Calculated properties

Formula  Space group  Case  Theory  Remark  Result
Ti4SnBiN2  P-6m2  -  DFT-PBEsol  -  E_form -1.12 eV atom⁻¹
Hf2Cu2Ga  P4/mbm  -  DFT-HSE06  -  DOS within ~0.4 eV of EF 0.437 states/eV per atom
BiSbTe2O7  C2  -  DD-r²SCANH  -  calculated electronic band gap 4.37 eV
LaCoN3  P-1  neutral Co vacancy, 30-atom cell  DD-r²SCANH  doubtful  calculated largest gap near EF 0.786 eV; calculated gap between the highest occupied and lowest unoccupied levels 0.786 eV